Computed values

According to PET-OMat-S (machine-learned potential), rhombohedral TiNbCo4 intermetallic (R-3m) (+0.75% shear strain between [1-100] and [0001]) has an E(ε) − E(0) of 0.217 meV/atom and a shearing stress of 0.732 GPa.